Calculations on surface decomposition of CH3CCH* to CH2CCH* + H* on the Al termination of θ-CuAl2(001) with r²SCAN+rVV10//rev-vdW-DF2 (remark: not checked against measurements) yield a reaction energy at infinite separation of the adsorbed species of 0.37 eV.
With optB88-vdW//r²SCAN+rVV10, we obtain for the reaction Si-H* + HfCp(OMe)3 → Si-OMe* + HfH(C5H5)(OMe)2 (HfCp(OMe)3 = (cyclopentadienyl)trimethoxohafnium) on dimerized Si(100)-(2×1) surface saturated with one H atom per dimer atom (1.18 nm² cell) (remark: not checked against measurements) a reaction energy from the separated reactants to the adsorbed products of -0.24 eV, an overall reaction energy, separated reactants to separated products of 0.62 eV and a product desorption energy of 0.87 eV.
With rev-vdW-DF2//r²SCAN+rVV10, we obtain for the reaction GaCl3 → GaCl2* + Cl* at a full inhibitor layer of butanethiol (bound by BuSH → C4H9S* + ½ H2; 5.9 per nm²), less one molecule per cell, on clean Mo(110) (1.54 nm² cell) (remark: not checked against measurements; other bonds change too; the inhibitors move aside, over an unknown barrier) a reaction energy from the separated reactants to the adsorbed products of -2.99 eV.
With RPBE//r²SCAN+rVV10, we obtain for the reaction SiH2Cl2 → SiH2Cl* + Cl* (dissociative adsorption) on clean Ru(0001) (1.01 nm² cell) (remark: not checked against measurements; other bonds change too) an E_rxn (product vs. separated reactants) of -2.27 eV.
Calculations on the reaction BuSH → C4H8* + HS* + H* (in which further bonds part too; BuSH = butanethiol) on clean (111) face of CoSi2 exposing a Si-Co-Si triple layer (1.10 nm² cell) with RPBE//r²SCAN+rVV10 (remark: not checked against measurements; other bonds change too) yield a reaction energy from the separated reactants to the adsorbed products of -0.31 eV.
Calculations on the elementary step CH2CH* + * → C2H2* + H* on TaSi2(10-12) with Si termination with RPBE//rev-vdW-DF2 (remark: not checked against measurements) yield a reaction energy at infinite separation of the adsorbed species of 0.09 eV.
Calculations on the reaction O-H* + AlMe2(OiPr) → O-AlMe(OiPr)* + CH4 (AlMe2(OiPr) = isopropoxodimethylaluminium) at a full inhibitor layer of acetic acid (bound by AcOH + OH* → C2H3O2* + H2O; 3.4 per nm²) on amorphous SiO2 with 4.1 OH/nm² (1.45 nm² cell) with optB88-vdW//r²SCAN+rVV10 (remark: not checked against measurements; one patch of a glass that a learned potential made; the separated products may be too high; the slab has a lower form) yield an overall reaction energy, separated reactants to separated products of -2.44 eV.
Calculations on the reaction Cl* + H* → HCl(g) (recombinative desorption) at neighbouring atoms of two dimers in one row (Si-Cl and Sn-H) on hydrogen-passivated (2×1) reconstruction of the silicon (001) surface, outside the reaction site (2.36 nm² cell) with rev-vdW-DF2//r²SCAN+rVV10 (remark: not checked against measurements) yield a reaction energy with products at infinite separation of 2.21 eV, a ΔE_rxn (adsorbed products, before desorption) of 1.89 eV and an E_des of the gaseous product of 0.32 eV.
Calculations on the reaction MoCl5 → MoCl4* + Cl* at a full inhibitor layer of butanethiol (bound by BuSH + OH* → C4H9S* + H2O; 4.1 per nm²) on amorphous WO3 with 4.1 OH/nm² (model of the native oxide on W) (1.46 nm² cell) with rev-vdW-DF2//r²SCAN+rVV10 (remark: not checked against measurements; one patch of a glass that a learned potential made) yield a reaction energy from the separated reactants to the adsorbed products of -0.72 eV.
Calculations on the reaction HfCp(NMe2)3 → C11H22HfN3* + H* (by C-H scission; HfCp(NMe2)3 = (cyclopentadienyl)tris(dimethylamido)hafnium) at a full inhibitor layer of trimethylamine (bound by NMe3 → C3H8N* + ½ H2; 3.4 per nm²) on clean W(110) (1.48 nm² cell) with optB88-vdW//r²SCAN+rVV10 (remark: not checked against measurements; a product has no bond to the surface, and might desorb; the inhibitors move aside, over an unknown barrier) yield a reaction energy from the separated reactants to the adsorbed products of 0.48 eV.
With r²SCAN+rVV10//rev-vdW-DF2, we obtain for the dissociation of Ta(CH3)3Cl* into Ta(CH3)3* and Cl* on N-terminated ε-TaN(10-11) (remark: this method puts whole depositions too far uphill) a reaction energy at infinite separation of the adsorbed species of -0.51 eV.
With HSE06-D3(BJ)//r²SCAN+rVV10, we obtain for the ligand transfer F* + SiCl4 → Cl* + SiFCl3, which hands Cl to a top Zr atom (originally bonded to 6 F) on β-ZrF4(100) slab (1.54 nm² cell) (remark: not checked against measurements; the product has a lower form) an overall reaction energy, separated reactants to separated products of 0.08 eV and a desorption energy (E_des) of the gas-phase product of 0.72 eV.
With rev-vdW-DF2, we obtain for the elementary step CF3C(O)2CHC(CF3)O* + * → CF2C(O)CHC(CF3)(O)O* + F* on Cu(111) (remark: not checked against measurements) a reaction energy at infinite separation of the adsorbed species of 0.62 eV.
Calculations on AlH2(Me-amd)* → AlH2* + Me-amd* on Al3Sc(111) (Al/Sc termination) (Me-amd: N,N'-dimethylacetamidinate) with RPBE//rev-vdW-DF2 (remark: this method puts whole depositions too far uphill) yield a reaction energy at infinite separation of the adsorbed species of -0.52 eV.
With optB88-vdW//rev-vdW-DF2, we obtain for the reaction TiCpN* → Ti(Cp)* + N* on N/Ti-terminated TiN(100) (remark: this method puts whole depositions too far uphill) a reaction energy at infinite separation of the adsorbed species of 2.82 eV.
Calculations on *IrF6 + *AlCl2 → *IrF5 + *AlCl2F on the mixed Al/Ir-terminated IrAl(110) surface with r²SCAN+rVV10//rev-vdW-DF2 (remark: this method puts whole depositions too far uphill; the surface itself rearranges) yield a reaction energy at infinite separation of the adsorbed species of -2.80 eV.
Calculations on CHC* + O* -> C2* + OH* on Rh (211) with r²SCAN+rVV10//rev-vdW-DF2 (remark: not checked against measurements; the slab's lower magnetic state isn't used) yield a reaction energy at infinite separation of the adsorbed species of 0.19 eV.
Calculations on the surface dissociation step CH2CH* + * → C2H2* + H* on Co/Si-terminated CoSi(100) with optB88-vdW//rev-vdW-DF2 (remark: not checked against measurements) yield a reaction energy at infinite separation of the adsorbed species of 0.91 eV.
Calculations on the reaction HCOOH* → HCO* + OH* on Ir(111) precovered with 11.6 F per nm² (1.03 nm² cell) with optB88-vdW//rev-vdW-DF2 (remark: not checked against measurements) yield a reaction energy at infinite separation of the adsorbed species of 0.35 eV.
With optB88-vdW//rev-vdW-DF2, we obtain for the dissociation of adsorbed CH2N into adsorbed HCN and H on Si/Ti-terminated C54 TiSi2(131) (a < b < c setting) (remark: not checked against measurements; the surface itself rearranges) a reaction energy at infinite separation of the adsorbed species of 0.68 eV.
With rev-vdW-DF2, we obtain for CH2CHCH2* → CH2CH* + CH2* on Ni-terminated δ-Ni2Si(100) (b < a < c) (remark: not checked against measurements) a reaction energy at infinite separation of the adsorbed species of 0.84 eV.
Calculations on the surface step SiClOH(ads) → SiOH(ads) + Cl(ads) on CsCl-structured RuSi(110) with mixed Ru/Si termination with optB88-vdW//rev-vdW-DF2 (remark: not checked against measurements) yield a reaction energy at infinite separation of the adsorbed species of 0.51 eV.
With optB88-vdW//rev-vdW-DF2, we obtain for the elementary step CO2* + * → CO* + O* on Ni(111) (remark: not checked against measurements) a reaction energy at infinite separation of the adsorbed species of -1.07 eV.
Calculations on the reaction O-[C3H9Si]* + Hf(NMe2)4 → O-Hf(NMe2)3* + [C3H9Si]NMe2 (Hf(NMe2)4 = tetrakis(dimethylamido)hafnium) at a full inhibitor layer of (diethylamino)trimethylsilane (bound by SiMe3(NEt2) + H* → SiC3H9* + C4H11N; 2.5 per nm²), less one molecule per cell, on amorphous HfO2 with 6.7 OH/nm² (1.19 nm² cell) with ωB97M-V//r²SCAN+rVV10 (remark: not checked against measurements; one patch of a glass that a learned potential made; other bonds change too) yield a reaction energy from the separated reactants to the adsorbed products of -1.55 eV and an overall reaction energy, separated reactants to separated products of -0.52 eV.
With optB88-vdW//rev-vdW-DF2, we obtain for the reaction CHNH* → CH* + NH* on Al-terminated γ-TiAl(110) (remark: not checked against measurements) a reaction energy at infinite separation of the adsorbed species of -1.37 eV.
Calculations on the reaction HCl* + O* → OH* + Cl* on Ni/Si-terminated NiSi(111) precovered with 10.4 O per nm² (1.16 nm² cell) with RPBE//rev-vdW-DF2 (remark: not checked against measurements; the surface itself rearranges; the layer rearranges into a lower form than its reference; an adsorbed state may be short-lived; the layer has a lower arrangement that the search missed; the search may have missed a lower arrangement of the layer; may include a further rebuilding of the surface) yield a reaction energy at infinite separation of the adsorbed species of -1.07 eV.
With optB88-vdW//r²SCAN+rVV10, we obtain for the reaction O-H* + Ru(C6H6)(chd) → O-Ru(chd)(C6H6·H)* (Ru(C6H6)(chd) = (benzene)(1,3-cyclohexadiene)ruthenium) on amorphous Ta2O5 with 4.7 OH per nm² (1.27 nm² cell) (remark: not checked against measurements; one patch of a glass that a learned potential made; the slab has a lower form) an adsorbed-product state energy with respect to the isolated reactants (with annealing of the surface) of -0.85 eV.
Calculations on the etch step F2(g) → F (on the site's neighbour H) + F (on the site's own Si), with the surface's Si-H parted, which frees HF (the first reaction of F2 near the Si-C back bond of (*C)3SiH) on H-terminated 4H-SiC(0001) (one H per surface Si atom) (0.98 nm² cell) with HSE06-D3(BJ)//r²SCAN+rVV10 with a CCSD(T) cluster correction (remark: not checked against measurements; on the hexagonally stacked one of this polytype's two terraces) yield an energy of reaction (infinitely separated reactants to product) of -7.32 eV.
Calculations on the elementary step COOH* + * → CO2* + H* on NiSi2(111) with Si termination with rev-vdW-DF2 (remark: not checked against measurements) yield a reaction energy at infinite separation of the adsorbed species of -0.27 eV.
With rev-vdW-DF2, we obtain for the reaction Co(tmeda)Cl2* + Al(N(CH3)2)2* → Co(tmeda)Cl* + Al(N(CH3)2)2Cl* on Al/Co-terminated CoAl(110) (tmeda: tetramethylethylenediamine) (remark: this method puts whole depositions too far uphill) a reaction energy at infinite separation of the adsorbed species of -0.99 eV.
Calculations on the reaction Mo(CO)6 → Mo(CO)5* + CO at a full inhibitor layer of hexafluoroacetylacetone (enol) (bound by Hhfac + OH* → C5HO2F6* + H2O; 2.7 per nm²), less one molecule per cell, on amorphous Al2O3 with 7.2 OH/nm² (1.11 nm² cell) with r²SCAN+rVV10 (remark: not checked against measurements; one patch of a glass that a learned potential made; the slab has a lower form) yield a reaction energy from the separated reactants to the adsorbed products of 0.95 eV and an overall reaction energy, separated reactants to separated products of 0.82 eV.
Calculations on the reaction Ti(N(CH3)2)4* + H* → Ti(N(CH3)2)3* + HN(CH3)2* on Si-terminated TiSi(210) (axes b < c < a) with optB88-vdW//rev-vdW-DF2 (remark: this method puts whole depositions too far uphill) yield a reaction energy at infinite separation of the adsorbed species of -1.16 eV.